Computed values

Formula	Symmetry	Theory	Result
Sr2Au6Sn3	P-62m	r2SCAN	formation enthalpy -0.48 eV atom⁻¹
trigonal PdZn2K3F9	P-3m1, no. 164	r2SCAN	ΘCW -79 K